[r²SCAN+SOC] tetragonal AlGaSrTe4 in P4/nbm, No. 125 (remark: The undoped crystal's own electrons and holes change the coefficient by 10 μV/K or more up to 10¹⁸ per cm³ at 900 K, and the second set's often at heavier doping and lower temperature too. Those values hang on the gap, and on giving electrons and holes the same relaxation time. r2SCAN usually makes a gap too narrow. HSE06 gives these bands a gap of 1.33 eV): undoped conductivity over relaxation time (a, 600 K) = 0.00018 ×10¹⁸ per Ω m s, undoped conductivity over relaxation time (a, 900 K) = 0.0097 ×10¹⁸ per Ω m s, undoped conductivity over relaxation time (c, 600 K) = 0.00025 ×10¹⁸ per Ω m s, undoped conductivity over relaxation time (c, 900 K) = 0.013 ×10¹⁸ per Ω m s